{"compound": "Al segregant at the N-terminated Ir(111)/WC-type TaN(0001) coincidence interface", "system": "1 solute per 1.02 nm², 16:13 surface unit cell match, twist angle 13.9°, TaN strain 2.7% and 2.7%", "method": "DFT-r2SCAN", "remark": "not checked against measurements; an idealized interface, with no sites tried inside the TaN; the fracture surfaces are metastable", "free-surface segregation energy from a substitutional site in bulk Ir (negative if bound) (solute on the TaN fracture surface) [eV]": -0.24}
{"compound": "Co at the fcc Ir Σ9 (221)[1-10] symmetric tilt GB", "system": "area per solute atom of 0.89 nm²", "method": "DFT-r2SCAN", "remark": "not checked against measurements", "free-surface segregation energy from a substitutional site in bulk Ir (negative if bound) (solute at its most stable site on either fracture surface) [eV]": -0.42}
{"compound": "Al at the Ir(111)/TiN(001) coincidence interface", "system": "1 solute per 1.02 nm², 16:11 surface unit cell match, twist angle 4.3°, TiN strain 3.6% and 0.3%", "method": "DFT-r2SCAN", "remark": "not checked against measurements; an idealized interface, with no sites tried inside the TiN", "free-surface segregation energy from a substitutional site in bulk Ir (negative if bound) (solute on the TiN fracture surface) [eV]": 2.60}
{"compound": "Ta at the Ir(111)‖3C-SiC(111) coincidence interface, SiC being Si-terminated", "system": "1 solute per 0.77 nm², 4:3 surface unit cell match, twist angle 30°, SiC strain 1.9% and 1.9%", "method": "DFT-r2SCAN", "remark": "not checked against measurements; an idealized interface, with no sites tried inside the SiC; the conductor would break within itself first; includes a transfer of charge that parted faces wouldn't have", "free-surface segregation energy from a substitutional site in bulk Ir (negative if bound) (solute on the SiC fracture surface) [eV]": 3.82}